Calculated properties

With ωB97M-V//r²SCAN+rVV10, we obtain for H2O adsorbed on a full inhibitor layer of benzotriazole (bound by benzotriazole + OH* → C6H4N3* + H2O; 4.2 per nm²) on amorphous HfO2 film surface with an areal OH density of 6.7/nm² (1.19 nm² of surface per supercell) (remark: r2SCAN+rVV10 missed its lab check on layers' densities and losses; one patch of a glass that a learned potential made) a molecular adsorption energy (negative if bound) of -1.07 eV.
With optB88-vdW//r²SCAN+rVV10, we obtain for tricarbonyl(cycloheptatriene)molybdenum adsorbed on a full inhibitor layer of butanal (bound by butanal → C4H7O* + ½ H2; 4.0 per nm²) on clean tungsten (110) surface (1.48 nm² of surface per supercell) (remark: not checked against measurements) a molecular adsorption energy (negative if bound) of -0.71 eV.